Calculated properties

LiO<sub>8</sub> in F222
functional: optPBE-vdW
density of states N(E) averaged over approximately E<sub>F</sub> ± 0.2 eV: 0.332 states/eV per atom

Al<sub>3</sub>Ti in Pm-3m, on the lattice of TiRu3
functional: DFT-r2SCAN
density of states N(E) averaged over approximately E<sub>F</sub> ± 0.2 eV: 0.503 states/eV per atom
mean Fermi velocity ⟨v<sub>F</sub>⟩: 5.699 10⁵ m/s

AlCuNi in Cmcm
functional: DFT-PBEsol
density of states N(E) averaged over approximately E<sub>F</sub> ± 0.2 eV: 0.289 states/eV per atom

ordered InP<sub>0.2</sub>Sb<sub>0.8</sub> in R3m
functional: DFT (LDA)
density of states N(E) averaged over approximately E<sub>F</sub> ± 0.2 eV: 0.051 states/eV per atom

ScPtCuIn in F-43m, on the lattice of ScPtPdIn
functional: WC
density of states N(E) averaged over approximately E<sub>F</sub> ± 0.2 eV: 0.534 states/eV per atom
mean Fermi velocity ⟨v<sub>F</sub>⟩: 5.623 10⁵ m/s

PdPtIn2 in Fm-3m, on the lattice of PdNiIn2
functional: PBEsol+SOC
density of states N(E) averaged over approximately E<sub>F</sub> ± 0.2 eV: 0.327 states/eV per atom

Hf<sub>2</sub>S in P6<sub>3</sub>/mmc, +1.2% biaxial strain in the (10-10) plane
functional: mBEEF
remark: doubtful
density of states N(E) averaged over approximately E<sub>F</sub> ± 0.2 eV: 0.468 states/eV per atom

NiPdCaP<sub>2</sub> in I-4m2
functional: DFT (LDA)
density of states N(E) averaged over approximately E<sub>F</sub> ± 0.2 eV: 0.401 states/eV per atom

AgCoBa<sub>2</sub>C in P4/mmm, at 6 GPa
functional: DFT-HSE06
density of states N(E) averaged over approximately E<sub>F</sub> ± 0.2 eV: 0.452 states/eV per atom

MgSi<sub>2</sub> in R-3m
functional: DFT (LDA)
density of states N(E) averaged over approximately E<sub>F</sub> ± 0.2 eV: 0.270 states/eV per atom
mean Fermi velocity ⟨v<sub>F</sub>⟩: 7.995 10⁵ m/s

Zn<sub>2</sub>Ni<sub>3</sub>La in Cmmm
functional: r2SCAN+rVV10
density of states N(E) averaged over approximately E<sub>F</sub> ± 0.2 eV: 0.603 states/eV per atom

NiFeHf<sub>4</sub> in P4/mmm
functional: DFT-r2SCAN
density of states N(E) averaged over approximately E<sub>F</sub> ± 0.2 eV: 0.946 states/eV per atom